Task: estimate the vdW-DF3-opt1 result for MgSn$_5$Te$_6$ (010) (space group No. 12) (6.6 Å thick) (remark: doubtful: it includes the strain energy of another functional's geometry).
Answer: surface energy per unit area 0.6 J m-2

Task: estimate the r2SCAN+SOC result for Sr$_2$AuIn$_3$ (010) (space group No. 8) (7.3 Å thick) (remark: doubtful: it includes the strain energy of another functional's geometry).
Answer: surface energy per unit area 0.8 J m-2

Q: What does EAM (force field) give for Co$_6$Ni$_3$Cu (010) (space group No. 38) (12.3 Å thick)?
A: The surface energy per unit area is 2.2 J m-2.

Q: What does DFT (PBEsol) give for Ir$_2$InGa (110) (space group No. 123) (8.4 Å thick)?
A: The surface energy per unit area is 1.7 J m-2.